Simulation summary

Q: What does B2GP-PLYP-D3(BJ)//ωB97X-D3(BJ) give for the gas-phase dissociative ionization e⁻ + AlH2(OSiMe3) → AlH(OSiMe3)⁺ (rearranged) + H + 2 e⁻ (remark: not checked against measurements)?
A: The Eth (thermochemical, 0 K) is 9.99 eV.

Task: estimate the r2SCAN result for an O atom (bonded to 3 Ga; 2.61 Å from the defect) at interstitial H (charge +1; as a hydroxyl; nearest metals Ga at 2.4 Å, Ga at 2.4 Å, Ga at 2.7 Å, Ga at 2.7 Å and Ga at 2.7 Å) in Ga2O3 in the amorphous state (remark: not checked against measurements; a learned potential made the glass; without the cell's charged background, about 0.2 eV higher per unit of positive charge; with the core hole its sign may differ).
Answer: initial-state O 1s binding energy relative to the average for oxygen in the defect-free film -0.02 eV and change in the atom's initial-state O 1s binding energy on introducing the defect 0.35 eV

Q: What does HSE06 give for a Si dangling bond (backed by two O and one Si) near the interface of SiO2 on Si0.75Ge0.25(110) strained to Si (1.4 Å into the amorphous SiO2 from interface 1, total charge -1, reaction: Si-H + H in a bond of the channel → bare Si + H2) (remark: one path at one site in one model; the bonds that change differ from those named; the products have a lower arrangement; this method missed its lab check)?
A: The reverse reaction barrier is 0.67 eV and the energy of the final state relative to the initial state is 1.49 eV.

Q: What does r²SCAN ΔSCF on r²SCAN+rVV10 geometries give for a Cl atom (in Cl2HSi; bonded to Si, and to Ti of the surface; one of 2 alike) of reacted SiHCl3 (split into Cl2HSi (on Ti) and Cl (on Ti)) on clean TiN(100) slab (adsorption density 0.86 nm⁻²) (remark: its lab check passed, but had no case like this; other products may be lower)?
A: The binding energy of the Cl 2p3/2 photoemission line (zero at the Fermi level, calibrated using one measured line) is 199.85 eV.

Q: What does r²SCAN+rVV10 give for a single Pd adatom on suspended single-layer 1H-MoS2 containing one S vacancy in its upper face, at 2% biaxial tension (as adsorbed, incident from above, supercell with 80 atoms in the sheet)?
A: The energy of the highest occupied state referenced to the atom-side vacuum level is -5.86 eV and the lowest unoccupied level relative to vacuum on the atom side is -4.68 eV.

Task: estimate the transition-state theory on HSE06-D3(BJ)//r²SCAN+rVV10 result for the reaction O-H* + AlEt3 → O-AlEt2* + C2H6 (first ligand exchange) on a-Ta2O5 with 4.7 OH/nm² (1.27 nm² supercell) (remark: r2SCAN+rVV10 missed its lab check on barriers; one patch of a glass that a learned potential made).
Answer: log10[k(100 °C)/s⁻¹], starting from the adsorbed state 6.6, log10[k(200 °C)/s⁻¹], starting from the adsorbed state 7.6, log10[k(300 °C)/s⁻¹], starting from the adsorbed state 8.3 and log10[k(400 °C)/s⁻¹], starting from the adsorbed state 8.7

Task: estimate the optB88-vdW//r²SCAN+rVV10 result for the reaction [C2H5O]* + HfI4 → I* + [C2H5O]HfI3 at a full inhibitor layer of ethanol (bound by EtOH → C2H5O* + ½ H2; 6.7 per nm²) on pristine W(110) (surface cell area 1.48 nm²) (remark: not checked against measurements; the separated products may be too high).
Answer: reaction energy from the separated reactants to the separated products -0.99 eV

Q: What does rev-vdW-DF2//r²SCAN+rVV10 give for aniline adsorbed on fluorinated wurtzite ZnO(10-10), with 11.9 F per nm² (non-dissociative adsorption, θ = 0.75 nm⁻²) (remark: not checked against measurements; the surface is metastable, as it has a lower form; a bond of the surface opens)?
A: The adsorption energy E_ads (negative = exothermic) is -1.24 eV.

Task: estimate the HSE06 result for interstitial O atom in the vicinity of the a-Al2O3/a-InGaZn4O7 interface (1.4 Å deep in a-Al2O3 from interface 2, coordination 2 Al + 1 In (q = +1), 2 Al + 1 In (q = -2)) (remark: one site in one model; the defect moves or rebonds away from this site).
Answer: net spin moment, q = +1 1 μB, closest-neighbor bond length of the O atom, to Al, charge state +1 1.76 angstrom, Q(O) from IAO analysis, charge state +1 -0.89 e and Hirshfeld spin moment of the O atom carrying the most spin, charge state +1 0.60 μB

Task: estimate the LAK on r²SCAN geometries result for an In atom (bonded to 5 O; 3.25 Å from the defect) at interstitial H (charge +1; as a hydroxyl; nearest metals Zn at 2.2 Å, Zn at 2.6 Å, In at 2.6 Å, In at 2.7 Å and In at 2.8 Å) in amorphous In-Ga-Zn oxide (In:Ga:Zn = 4:2:3) (remark: such values missed their lab check, which had only other elements; a learned potential made the glass).
Answer: C_Q (e²qQ/h) of ¹¹⁵In 166 MHz

Q: What does HISS + one-dimensional multiphonon theory with HSE06 coupling give for Br on the O site in alpha-Al2O3 (μ_tot(q = +3) = 2 μB, μ_tot(q = +2) = 1 μB) (remark: one charge is never the lowest (negative U); the spin is unsure; the repulsion is overstated; such values missed their lab check badly, and real capture can be far faster)?
A: The direct multiphonon hole capture cross-section at 300 K, charge state +2 is 3.1e-22 cm².

Task: estimate the G₀W₀@r²SCAN + r²SCAN relaxation energies result for Sb on Be's site in wurtzite BeO (P63mc) (remark: not converged with the cell's size; an unsure finite-size correction; a charge may not be stable; the host's gap may be too narrow; not checked against measurements).
Answer: transition level (3−/4−) above Ev 9.99 eV and transition level (4−/5−) above Ev 10.04 eV

Q: What does rev-vdW-DF2 give for transfer of C2H4 from adsorbed Ir(C2H4) to the Ir(111) surface, leaving an Ir adatom (remark: this method missed its lab check)?
A: The transition-state energy relative to the adsorbed reactant is 1.09 eV.

Task: estimate the rev-vdW-DF2//r²SCAN+rVV10 result for the etch step (*Si)2SiCl2 → the surface without it + SiCl2(g) (SiCl2 leaving; once the site has reacted with 1 HCl) on Si(100)-(2×1), with one H on each dimer atom (1.18 nm² cell) (remark: r2SCAN+rVV10 missed its lab check on barriers; a spin crossing wasn't calculated; its electronic state is in doubt; the saddle may be that of another motion).
Answer: E_act 2.61 eV and reverse reaction barrier with the products still adsorbed 0.03 eV

Q: What does harmonic transition-state theory on RPBE//rev-vdW-DF2 give for the reaction Ta((CH3)3CN)(N(CH3)2)(NH)* → Ta((CH3)3CN)(N(CH3)2)* + NH* on N-terminated ε-TaN(10-11)?
A: The log10 of the forward rate constant in s⁻¹ at 200 °C is -0.6, the log10 of the forward rate constant in s⁻¹ at 300 °C is 1.7, the log10 of the forward rate constant in s⁻¹ at 400 °C is 3.3 and the log₁₀(k_−1/s⁻¹), reverse step, per site with θ = 1 for each reacting adsorbate, T = 300 °C is 6.5.

Q: What does HSE06 give for dual cation-doped m-HfO2 (P21/c) with Y on 12.5% and Ti on 6.25% of cation sites and charge-compensating vacancies on 3.12% of O sites (fully relaxed, single Hf26Y4Ti2O62 SQS) (remark: not checked against measurements)?
A: The ε∞ (mean) is 4.20.

Q: What does ωB97X-D3(BJ) give for gaseous IrCp(CO)(py)⁻ (doublet, anion of: carbonyl(cyclopentadienyl)(pyridine)iridium)?
A: The zero point energy (ZPE) is 4.884 eV.

Q: What does one-shot HSE06 on r²SCAN+rVV10 orbitals and geometries give for a freestanding rutile-type GeO2 (P42/mnm) nanosheet with (101) faces and a thickness of 7 cation layers (unpassivated) (remark: this method missed its lab check; the k-mesh can miss a band edge)?
A: The IP (bulk VBM, average of both sides) is 8.64 eV.

Q: What does r²SCAN with semicore states give for an In atom (bonded to 6 O at 2.08 to 2.33 Å) in amorphous ternary oxide containing indium and zinc in a mole ratio of 1 to 3 (undefected host, quenched structure no. 3) (remark: such values missed their lab check, which had only other elements; a learned potential made the glass)?
A: The C_Q (e²qQ/h) of ¹¹⁵In is 203 MHz.

Task: estimate the r²SCAN+rVV10 result for the band of the C-C stretch of CH bonded to two C and Hf (the higher in wavenumber of 2 such; 2 modes per cell) at the reacting site before the step O-Hf(C5H5)(NMe2)2* → O-HfH(C5H5)(NMe2)* + MeN=CH2 (earlier: HfCp(NMe2)3 binds at O-H and loses NMe2 as HNMe2) on alpha-cristobalite SiO2 (101) surface carrying 4.9 × 10¹⁴ single silanols/cm² (1.6 nm² surface cell) (remark: not checked against measurements).
Answer: per-cell infrared absorption intensity for light polarized normal to the surface 0.1 km/mol

Task: estimate the ωB97M-V//ωB97X-D3(BJ) result for the gas-phase dissociative electron attachment e⁻ + Co(NMe2) → Co + NMe2⁻ (remark: not checked against measurements; a ground state's spin is unsure; spin-contaminated).
Answer: Eth (thermochemical, 0 K) 1.96 eV

Task: estimate the ωB97M-V//ωB97X-D3(BJ) result for cleavage of the SO–H bond in gas-phase S(O)H (remark: not checked against measurements).
Answer: bond strength (BDE, 0 K) 2.50 eV

Q: What does PBE0-D3(BJ)/SMD//B3LYP-D4 with 12 explicit outer waters give for the acid ionization [SiF2(OH)2(H2O)](aq) ⇌ H⁺(aq) + [SiF2(OH)3]⁻(aq) (remark: the same calculation in ωB97M-V/SMD missed its lab check; the method's mean absolute error on like measurements is 2.2 log units)?
A: The pKa value at 25 °C is 2.2.

Q: What does LAK give for hexagonal Lu8Te (P-62m, no. 189) (r2SCAN lattice parameters and atomic positions)?
A: The specific Sharvin conductance, (0001) plane is 0.533 ×10¹⁵ S/m², the specific Sharvin conductance, (10-10) plane is 0.201 ×10¹⁵ S/m², the specific Sharvin conductance, (11-20) plane is 0.202 ×10¹⁵ S/m² and the specific Sharvin conductance, (10-11) plane is 0.491 ×10¹⁵ S/m².